First-principles data

Pb8S4TeSe3, sheet by HSE06@PBE → calculated VBM–CBM gap 1.89 eV
Mg4Au3Ga [P4/mmm], (110) surface, 11.6 Å film by PBEsol+D3(BJ) → calculated VBM–CBM gap 0.00 eV
trigonal Hf2Ta2CN3 [P-3m1, trigonal], (11-20) surface, slab thickness = 7.7 Å by HISS → calculated VBM–CBM gap 0.00 eV
monoclinic Na2TlAs [P2_1/m, monoclinic], (010) surface, slab thickness = 9.1 Å by HISS+SOC → calculated VBM–CBM gap 0.78 eV
Ba2AgSi, (11-20) film, about 9 Å thick (on the ordered crystal's own axes) by HSE03 (remark: doubtful: a missing or small moment may come from starting with too little spin, or none) → calculated VBM–CBM gap 0.00 eV
hcp Sn [P63/mmc], (0001) surface, 10.7 Å film by DFT-HSE06 → calculated VBM–CBM gap 0.00 eV [experiment: bulk Sn (α (gray tin), Fd-3m): band gap 0.0 eV (zero-gap)]
orthorhombic Ti5Co6Cu [Immm, orthorhombic], (001) surface, slab thickness = 18.1 Å by DFT-HSE06 → calculated VBM–CBM gap 0.00 eV
cubic Cd3CoO4 [Pm-3m, cubic] by DFT-PBEsol (remark: not the ground state) → calculated VBM–CBM gap 0.00 eV
YRu2GeSi, (100) surface slab, approximately 8 Å thick, with Ni on the outermost Ru sites by DFT-HSE06 → calculated VBM–CBM gap 0.00 eV
monoclinic RhPt2Ge4 [C2/m, monoclinic], (010) surface, slab thickness = 5.0 Å by PBEsol+DMFT → calculated VBM–CBM gap 0.00 eV
HgGaSbTe [R3m], (11-20) surface, 8.9 Å film by DFT (LDA) → calculated VBM–CBM gap 0.69 eV
orthorhombic Cu2SiSeTe2 [Cmc2_1, orthorhombic], (010) surface, slab thickness = 10.5 Å by DFT-HSE06 → calculated VBM–CBM gap 0.52 eV
NaIBr3 [P-1], (001) surface, 16.1 Å film by N12-SX → calculated VBM–CBM gap 2.72 eV
Sn2PtSe6 [C2/m] by LAK → calculated VBM–CBM gap 1.13 eV
SrMg2Ag, (001) surface slab, ca. 13 Å thick by DFT-HSE06 → calculated VBM–CBM gap 0.00 eV
monoclinic CsLiCdO2 [C2/m, monoclinic] by MN12-L → calculated VBM–CBM gap 1.60 eV
orthorhombic cesium tribromide [Pnma, orthorhombic], (010) surface, slab thickness = 16.4 Å by HISS+SOC → calculated VBM–CBM gap 3.66 eV
hexagonal SrLa2Cu6 [P6/mmm, hexagonal] by DFT-HSE06 → calculated VBM–CBM gap 0.00 eV
hexagonal Mg3YCu3 [P6_3/m, hexagonal], (0001) surface, slab thickness = 6.5 Å by DFT-HSE06 → calculated VBM–CBM gap 0.00 eV
monoclinic Ti8Co3Ni [C2/m, monoclinic] by DFT-HSE06 → calculated VBM–CBM gap 0.00 eV
tetragonal La2Ni3PtGe4 [P-4m2, tetragonal] by r²SCAN+rVV10 → calculated VBM–CBM gap 0.00 eV
tetragonal Cu2CrSnS4 [P-42m, tetragonal] by PBEsol+DMFT → calculated VBM–CBM gap 0.00 eV
rhombohedral PbSnTe2 [R-3m, rhombohedral], (11-20) surface, slab thickness = 4.5 Å by SCAN → calculated VBM–CBM gap 1.07 eV
trigonal FeCo8Ni3 [P-31m, trigonal], (10-10) surface, slab thickness = 7.4 Å by DFT-HSE06 → calculated VBM–CBM gap 0.00 eV
Zn2HfSnO6 [P21/c] by TASK → calculated VBM–CBM gap 4.22 eV
tetragonal Cs2HfCl5I [I4mm, tetragonal] by TPSS → calculated VBM–CBM gap 3.26 eV
Zr6GeBi2 [P-62m], (10-10) surface, 6.6 Å film by DFT-r2SCAN → calculated VBM–CBM gap 0.00 eV
K2CdSbH [P21/m], (100) surface, 14.1 Å film by rMS-RPBEl → calculated VBM–CBM gap 0.82 eV
tetragonal Zr4TaC4 [I4/m, tetragonal], (100) surface, slab thickness = 10.9 Å by HISS → calculated VBM–CBM gap 0.00 eV
monoclinic Ta5Cu [C2/m, monoclinic], (110) surface, slab thickness = 12.8 Å by DFT-HSE06 → calculated VBM–CBM gap 0.00 eV
Mo2O2I7Cl [P1] by DFT-HSE06 → calculated VBM–CBM gap 0.00 eV
monoclinic MnZnF4 [P2_1/c, monoclinic] by DFT-PBEsol (remark: not the ground state) → calculated VBM–CBM gap 0.72 eV